- Y$_8$C$_4$Bi (space group C2/m), neutral Y self-interstitial (Y$_\text{i}$), supercell size: 26 atoms, reference: pure elements: r²SCAN+SOC (remark: doubtful: it includes the strain energy of another functional's geometry) defect formation energy 3.3 eV